[DFT-HSE06] wurtzite AlN (space group P63mc), vacancy of Al next to a vacancy of N, charge +1, spin 1/2, about C1 symmetry, nucleus: N with 4 Al at 1.88 to 1.90 Å, 2.91 Å from the atom with the most spin, the higher in isotropic coupling's size of 2 such: principal ¹⁴N hyperfine value (smallest in size) = 1.79 MHz, principal ¹⁴N hyperfine value (middle in size) = 1.79 MHz, principal ¹⁴N hyperfine value (largest in size) = 7.43 MHz, core-polarization part of the isotropic ¹⁴N hyperfine coupling = -1.70 MHz
[DFT-HSE06] wurtzite gallium nitride (space group P6_3mc), Mn substitutional on Ga, charge +2, spin 1, about C3v symmetry, nucleus: N with 1 Mn at 1.81 Å and 3 Ga at 2.04 Å, 1.81 Å from the atom with the most spin, mean of 4 alike: principal ¹⁴N hyperfine value (smallest in size) = -0.71 MHz, principal ¹⁴N hyperfine value (middle in size) = -0.88 MHz, principal ¹⁴N hyperfine value (largest in size) = -8.39 MHz, core-polarization part of the isotropic ¹⁴N hyperfine coupling = 2.41 MHz
[DFT-HSE06] h-BN (space group P63/mmc), vacancy of B next to interstitial H, at the measured lattice, charge 0, spin 1, about C2v symmetry, nucleus: N with 3 B at 1.44 to 1.45 Å, 2.36 Å from the atom with the most spin, mean of 2 alike, the lower in isotropic coupling's size of 2 such: principal ¹⁴N hyperfine value (smallest in size) = 5.17 MHz, principal ¹⁴N hyperfine value (middle in size) = 5.18 MHz, principal ¹⁴N hyperfine value (largest in size) = 9.70 MHz, core-polarization part of the isotropic ¹⁴N hyperfine coupling = -1.27 MHz
[DFT-HSE06] β-Si3N4 (space group P63/m), Mn on Si's site, charge 0, spin 3/2, about Cs symmetry, nucleus: N with 2 Si at 1.69 to 1.72 Å and 1 Mn at 1.85 Å, 1.85 Å from the atom with the most spin, mean of 2 alike: principal ¹⁴N hyperfine value (smallest in size) = 0.42 MHz, principal ¹⁴N hyperfine value (middle in size) = 1.85 MHz, principal ¹⁴N hyperfine value (largest in size) = 3.61 MHz, core-polarization part of the isotropic ¹⁴N hyperfine coupling = -0.60 MHz